compound  space group  theory  result
LaCo4Ni  Cmmm  DFT (r2SCAN)  density 8.17 g/cm³; energy above competing phases 56 meV/atom; cohesive energy 4.61 eV/atom; states at Fermi level 0.73 per eV per atom
orthorhombic K4Li2Hg2S5  Imm2, #44  r2SCAN+rVV10  volume 26.8 Å³ per atom
BaEuO2  R-3m  DFT (r2SCAN)  density 7.29 g/cm³; energy above competing phases 22 meV/atom; cohesive energy 5.35 eV/atom; states at Fermi level 0.68 per eV per atom
cubic perovskite CsCaCl3  Pm-3m  DFT (PBE)  calculated least direct gap 5.56 eV